1. Nb2MnIn [P4/mmm], -1% biaxial strain in the (001) plane: r2SCAN density of states within about 0.2 eV of the Fermi energy 0.670 states/eV per atom, mean magnitude of the group velocity on the Fermi surface 4.000 10⁵ m/s, strain energy per atom 3.864 meV per atom, mean in-plane stress (negative in compression) -3.571 GPa
2. CrPd3 [I4/mmm], at 5 GPa: TM density of states within about 0.2 eV of the Fermi energy 1.179 states/eV per atom, spin polarization around the Fermi energy 46.99 %, maximum spin magnetic moment on a single atom 2.835 μ_B
3. CaIn2Sb [P4/mmm], at 3 GPa: r2SCAN density of states within about 0.2 eV of the Fermi energy 0.401 states/eV per atom
4. In4C3 [R-3m], +1.5% uniaxial strain along [11-20]: PBEsol density of states within about 0.2 eV of the Fermi energy 0.051 states/eV per atom, strain energy per atom 1.664 meV per atom, uniaxial stress (tension positive) 2.199 GPa
5. MgMnCu2N [P4/mmm]: HSE06 (remark: not the ground state) density of states within about 0.2 eV of the Fermi energy 0.195 states/eV per atom, spin polarization around the Fermi energy -9.27 %, maximum spin magnetic moment on a single atom 3.559 μ_B
6. AsSb [C2/m]: HSE06+D3(BJ) density of states within about 0.2 eV of the Fermi energy 0.047 states/eV per atom
7. ScAgCu4 [F-43m]: PBEsol density of states within about 0.2 eV of the Fermi energy 0.618 states/eV per atom, polycrystalline shear modulus in the Voigt-Reuss-Hill approximation 49.54 GPa, E_Hill 132.7 GPa, elastic tensor component C11 197.9 GPa, elastic tensor component C12 106.9 GPa, elastic tensor component C44 52.42 GPa
8. PdNiAu6 [I4/mmm]: r2SCAN density of states within about 0.2 eV of the Fermi energy 0.443 states/eV per atom
9. NiPd4In [Cmmm], at 1.5 GPa: HSE06 density of states within about 0.2 eV of the Fermi energy 0.269 states/eV per atom, spin polarization around the Fermi energy -1.37 %, maximum spin magnetic moment on a single atom 0.991 μ_B
10. MnB4 [Immm]: revTPSS density of states within about 0.2 eV of the Fermi energy 0.128 states/eV per atom, spin polarization around the Fermi energy -22.29 %, maximum spin magnetic moment on a single atom 0.602 μ_B
11. NbMnPd6 [P4/mmm]: PBEsol+SOC density of states within about 0.2 eV of the Fermi energy 0.357 states/eV per atom, maximum spin magnetic moment on a single atom 3.943 μ_B, magnitude of the largest atomic orbital magnetic moment 0.012 μ_B
12. Ti2Ta2Nb2C3 [C2/m], +0.75% biaxial strain in the (001) plane: PBEsol density of states within about 0.2 eV of the Fermi energy 0.502 states/eV per atom, strain energy per atom 1.891 meV per atom, mean in-plane stress (negative in compression) 2.984 GPa